{"formula": "ZrSn2S4Se2", "sg": "C2/m", "case": "+3% biaxial strain in the (001) plane, other dimensions held", "xc": "r2SCAN+D3(BJ)", "E_strain [meV/atom]": 18.84, "mean biaxial stress (tension positive) [GPa]": 3.994}
{"formula": "CoPd5", "sg": "R32", "case": "-3% biaxial strain in the (0001) plane, other dimensions held", "xc": "MEAM (force field)", "E_strain [meV/atom]": 49.67, "mean biaxial stress (tension positive) [GPa]": -21.09}
{"formula": "KNaPuCl₆", "sg": "Cm", "case": "+3% biaxial strain parallel to (001)", "xc": "MACE-MPA-0 (machine-learned potential)", "E_strain [meV/atom]": 1.950, "mean biaxial stress (tension positive) [GPa]": 0.305}
{"formula": "fergusonite yttrium niobate", "sg": "C2/c", "case": "-0.75% biaxial strain parallel to (010)", "xc": "CHGNet 0.3.0 (machine-learned potential)", "E_strain [meV/atom]": 1.152, "mean biaxial stress (tension positive) [GPa]": -1.987}
{"formula": "cesium cobalt trichloride (CsCoCl₃)", "sg": "P6₃/mmc", "case": "+0.75% biaxial strain parallel to (0001)", "xc": "MACE-MPA-0 (machine-learned potential)", "E_strain [meV/atom]": 0.283, "mean biaxial stress (tension positive) [GPa]": 0.208}
{"formula": "MgY₂Ni₉", "sg": "R3m", "case": "+1.5% biaxial strain parallel to (10-10)", "xc": "DFT-r2SCAN", "remark": "doubtful", "E_strain [meV/atom]": 4.510, "mean biaxial stress (tension positive) [GPa]": 3.460}
{"formula": "Si3As4", "sg": "P-43m", "case": "-3% uniaxial strain along [111]", "xc": "DFT-r2SCAN", "E_strain [meV/atom]": 8.552, "uniaxial tensile stress (negative in compression) [GPa]": -4.229}
{"formula": "ordered Cs₀.₇₅Na₀.₂₅Te", "sg": "Immm", "case": "[001] axis strained uniaxially by +1.6%", "xc": "DFT-PBEsol", "E_strain [meV/atom]": 0.766, "uniaxial tensile stress (negative in compression) [GPa]": 0.361}
{"formula": "ordered InAs₀.₈₇₅Sb₀.₁₂₅", "sg": "P-4m2", "case": "+1.2% biaxial strain parallel to (001)", "xc": "DFT-r2SCAN", "E_strain [meV/atom]": 1.653, "mean biaxial stress (tension positive) [GPa]": 0.790}
{"formula": "Ti₃Co₃NiPtAl₂", "sg": "Cm", "case": "[010] axis strained uniaxially by -3.6%", "xc": "MACE-MPA-0 (machine-learned potential)", "E_strain [meV/atom]": 5.073, "uniaxial tensile stress (negative in compression) [GPa]": -2.796}
{"formula": "BaSrY2O5", "sg": "P-1", "case": "-0.75% biaxial strain in the (001) plane", "xc": "DFT-r2SCAN", "E_strain [meV/atom]": 1.050, "mean biaxial stress (tension positive) [GPa]": -1.198}
{"formula": "Ga₃AlPAs₃", "sg": "Pmm2", "case": "uniaxially strained by +3% along [100], zero transverse strain", "xc": "SCAN", "E_strain [meV/atom]": 9.102, "uniaxial tensile stress (negative in compression) [GPa]": 4.252}
{"formula": "CdZn₄S₂Se₃", "sg": "R3m", "case": "-1.2% biaxial strain parallel to (0001)", "xc": "Stillinger-Weber (force field)", "E_strain [meV/atom]": 2.616, "mean biaxial stress (tension positive) [GPa]": -1.553}
{"formula": "Au8Ag3", "sg": "C2/m", "case": "+3% biaxial strain in the (001) plane", "xc": "DFT-r2SCAN", "E_strain [meV/atom]": 7.580, "mean biaxial stress (tension positive) [GPa]": 2.165}
{"formula": "Zn₂HgTe₃", "sg": "P1", "case": "[001] axis strained uniaxially by -2.4%", "xc": "SevenNet-l3i5+D3(BJ) (machine-learned potential)", "E_strain [meV/atom]": 2.014, "uniaxial tensile stress (negative in compression) [GPa]": -0.977}
{"formula": "Ag7Ga2", "sg": "P-3m1", "case": "+2% uniaxial strain along [0001], other dimensions held", "xc": "SevenNet-0 (machine-learned potential)", "E_strain [meV/atom]": 2.168, "uniaxial tensile stress (negative in compression) [GPa]": 1.855}
{"formula": "In3Ga4AlAs8", "sg": "Pm", "case": "+1% biaxial strain in the (010) plane", "xc": "DFT-r2SCAN", "E_strain [meV/atom]": 2.058, "mean biaxial stress (tension positive) [GPa]": 1.368}
{"formula": "YLuCl₂Br₄", "sg": "C2", "case": "-0.75% biaxial strain parallel to (001)", "xc": "rev-vdW-DF2", "E_strain [meV/atom]": 0.599, "mean biaxial stress (tension positive) [GPa]": -0.312}
{"formula": "chalcopyrite CuGaSe2", "sg": "I-42d", "case": "+2.4% shear strain between [110] and [001]", "xc": "PET-OMAD-S (machine-learned potential)", "E_strain [meV/atom]": 1.545, "shear component of the stress tensor [GPa]": 0.938}
{"formula": "TeBr", "sg": "C2/m", "case": "+2.25% shear strain between [010] and [100]", "xc": "PET-OMat-S+D3(BJ) (machine-learned potential)", "E_strain [meV/atom]": 0.886, "shear component of the stress tensor [GPa]": 0.393}
{"formula": "TiZrCN", "sg": "R3m", "case": "[1-100] axis strained uniaxially by -0.8%", "xc": "PET-OMAD-S (machine-learned potential)", "E_strain [meV/atom]": 0.814, "uniaxial tensile stress (negative in compression) [GPa]": -2.983}
{"formula": "Na₂VS₂F", "sg": "C2/m", "case": "strained +3.38% in shear between [010] and [100]", "xc": "DFT-HSE06", "E_strain [meV/atom]": 2.262, "shear component of the stress tensor [GPa]": 1.302}
{"formula": "delta′-dititanium nitride", "case": "uniaxially strained by +2.4% along [001], zero transverse strain", "xc": "PET-MAD-S 1.6 (machine-learned potential)", "E_strain [meV/atom]": 6.455, "uniaxial tensile stress (negative in compression) [GPa]": 6.853}
{"formula": "Bi2YInO6", "sg": "Pc", "case": "+2.4% biaxial strain in the (001) plane", "xc": "DFT-PBEsol", "E_strain [meV/atom]": 9.397, "mean biaxial stress (tension positive) [GPa]": 4.421}